Calculated properties

We ran r2SCAN, against HSE06's band edges on the Pd_Ga defect in ordered Ga₀.₇₅Al₀.₂₅P in I4̄2m and found that its defect's donor level, below the conduction-band bottom is 1.77 eV, its defect's acceptor level, above the valence-band top is 0.88 eV and its defect's deepest level, from the nearer band edge is 0.88 eV.

When Li on In's site in Ba4In2Te2Se5 in P4/mbm is calculated with r2SCAN+rVV10, against HSE06's band edges, the defect's donor level, below the conduction-band bottom is 2.41 eV, the defect's acceptor level, above the valence-band top is 0.67 eV and the defect's deepest level, from the nearer band edge is 0.76 eV.

We ran r2SCAN, against HSE06's band edges on the Ta_Mo defect in K₂SrTh₂Mo₆O₂₄ in P1̄ and found that its defect's donor level, below the conduction-band bottom is 2.45 eV, its defect's acceptor level, above the valence-band top is 1.57 eV and its defect's deepest level, from the nearer band edge is 1.57 eV.

When the N_O defect in dehydroxylated pyrophyllite (Al₂Si₄O₁₁) in P1̄ is calculated with r2SCAN+rVV10, against HSE06's band edges, the defect's donor level, below the conduction-band bottom is 5.68 eV, the defect's acceptor level, above the valence-band top is 2.34 eV and the defect's deepest level, from the nearer band edge is 2.34 eV.